{"compound": "Si(110):H with one Si–H bond per top-layer atom", "system": "B2H6 adsorbed, 1.25 nm² cell", "method": "transition-state theory on optB88-vdW//r2SCAN+rVV10", "remark": "not checked against measurements", "base-10 logarithm of the rate constant for desorption of the intact molecule in s⁻¹ at 150 °C": 12.4, "base-10 logarithm of the rate constant for desorption of the intact molecule in s⁻¹ at 250 °C": 12.8, "base-10 logarithm of the rate constant for desorption of the intact molecule in s⁻¹ at 350 °C": 13.0, "base-10 logarithm of the rate constant for desorption of the intact molecule in s⁻¹ at 450 °C": 13.1}
{"compound": "dissociation step Mo(NH3)(CO)2(ad) → Mo(CO)2(ad) + NH3(ad) on β-Mo2N(001) with mixed Mo/N termination", "method": "rev-vdW-DF2", "remark": "the surface itself rearranges", "transition-state Mo–N bond length for the bond being broken [Å]": 4.40, "magnitude of the TS imaginary frequency with the slab atoms held fixed [cm^-1]": 91, "total net Bader charge of the adsorbed species in the TS geometry [e]": -1.50, "zero-point vibrational energy correction to the forward reaction barrier [eV]": -0.08}
{"compound": "Ge(111):H (1 H per top Ge)", "system": "etch step (*Ge)GeHCl2 + HF(g) → *GeH + GeHCl2F(g) (HF breaking the last Ge-Ge back bond), 1.25 nm² cell", "method": "r2SCAN+rVV10", "remark": "its k-points omit Γ, so the gap may be too wide", "E_HOMO (slab, before reaction, vs. vacuum) [eV]": -5.13, "vacuum-aligned LUMO level of the starting slab [eV]": -3.64, "vacuum-referenced energy of the slab's highest occupied state after reaction and desorption of any volatile product [eV]": -4.69}
{"compound": "the aqueous cleavage of the Sc-O bond of Sc(OH)F(H2O)-OSc(OH)2(H2O) (a cluster model of Sc2O3) by H3PO4", "system": "3 further explicit waters, etchant at 1 mol/L, a path on which the metal first binds the new group", "method": "PBE0-D3(BJ)/SMD//B3LYP-D4", "remark": "this method missed its lab check; in ωB97M-V/SMD it lies below a neighboring minimum, so is no barrier from that side; includes the metal's uptake of water; the metal may hold too few waters; forms with a further bridge, which can be much lower, were left out", "relative Gibbs energy of TS2 (hydrogen transfer, 25 °C, separated reactants as zero) [kJ/mol]": -102.6, "TS3 free energy vs. free reactants (Sc-O bond rupture, 25 °C) [kJ/mol]": -99.3}